- gaseous GeF3, name: trifluorogermyl radical: binary-encounter-Bethe (BEB) theory on G0W0 levels//ωB97X-D3(BJ) (remark: not checked against measurements) total electron impact ionisation cross-section at 12 eV 0.0114 Å², total electron impact ionisation cross-section at 15 eV 0.121 Å², total electron impact ionisation cross-section at 20 eV 1.01 Å², total electron impact ionisation cross-section at 30 eV 2.97 Å², total electron impact ionisation cross-section at 50 eV 5.02 Å², total electron impact ionisation cross-section at 70 eV 5.85 Å²
- monoclinic hafnia in P2$_1$/c, Ti$_{Hf}$-S$_{O}$ pair, charge -1, spin 1/2, on the O site with 3 Hf at a mean 2.08 Å, about C1 symmetry, nucleus: Ti with 5 O at 1.91 to 2.20 Å and 1 S at 2.31 Å, part of the defect and with the most spin: r2SCAN on HSE06 geometries (remark: transition-metal guests' couplings missed their lab check; much of the isotropic part may be the PAW potential's error; the orbital term is left out, and may be large; in a test radical the isotropic part was over 25% off the all-electron value) ⁴⁷Ti Fermi contact term a$_{iso}$ 15.3 MHz
- cubic ordered AlSb$_{0.125}$As$_{0.875}$ in F$\bar{4}$3m, point defect F$_{i}$, chemically ordered alloy: r²SCAN Bader charge of the F atom in charge state +1 -0.90 e, Bader charge of the F atom in charge state -1 -1.01 e
- layered hexagonal (held flat) AlN with O on 6.25% of anion sites and compensating vacancies on 2.08% of cation sites, clamped to the wurtzite phase's (0001) plane at 0% biaxial strain, Al47N45O3 cell: r2SCAN+rVV10 (remark: not checked against measurements) a lattice parameter 3.104 Å, cell length c 4.378 Å
- Zr diffusion along the Σ3 (111)[1-10] symmetric tilt grain boundary in fcc Al: RPBE (remark: the same calculation in r2SCAN missed its lab check) energy of the segregated solute minus that at its most stable site in bulk Al -0.23 eV
- indium zinc oxide (amorphous, 5 In per 1 Zn), In atom (bonded to 6 O; 3.83 Å from the defect) at an O vacancy (charge 0; the missing O was bonded to 4 In; nearest metals In at 1.9 Å, In at 1.9 Å, In at 2.3 Å, In at 2.4 Å and In at 3.8 Å): r²SCAN (remark: not checked against measurements; a learned potential made the glass; it may ionize in a larger cell; with the core hole its sign may differ) initial-state contribution to the In 1s binding energy shift from the average over In atoms in the defect-free film -0.15 eV, ΔE$_B$(In 1s, initial state) with respect to the same site in the defect-free cell -0.05 eV
- beta-Si$_3$N$_4$ (0001) surface, 6.0 NH$_2$/nm² + 6.0 NH/nm², reaction N-H* + VCl4 → N-VCl3* + HCl (first ligand exchange), 1.50 nm² slab cell: HSE06-D3(BJ)//r2SCAN+rVV10 (remark: r2SCAN+rVV10 missed its lab check on barriers; a lower path may exist; other bonds change too) reverse activation energy from the adsorbed products 1.28 eV
- α-cristobalite SiO$_2$(101) surface with 4.9 single silanol groups/nm², reaction O-Y(MeCp)2* + H2O → O-Y(MeCp)(OH)* + MeCpH (co-reactant's ligand exchange; following O-H* + Y(MeCp)3 → O-Y(MeCp)2* + MeCpH; the grafted Y is bonded to one O and one OH of the surface), periodic cell with a 1.63 nm² cross section: transition-state theory on HSE06-D3(BJ)//r2SCAN+rVV10 with a ωB97M-V cluster correction (remark: r2SCAN+rVV10 missed its lab check on barriers; the products lie above the transition state) decadic logarithm of the rate of passage over the barrier (s⁻¹ per empty site) starting from gas at 1 Torr and 200 °C 1.4, decadic logarithm of the rate of passage over the barrier (s⁻¹ per empty site) starting from gas at 1 Torr and 300 °C 1.6, decadic logarithm of the rate of passage over the barrier (s⁻¹ per empty site) starting from gas at 1 Torr and 400 °C 1.7, lg(k/s⁻¹) for passage over the barrier from the adsorbed state at 100 °C -1.2, lg(k/s⁻¹) for passage over the barrier from the adsorbed state at 200 °C 1.6, lg(k/s⁻¹) for passage over the barrier from the adsorbed state at 300 °C 3.5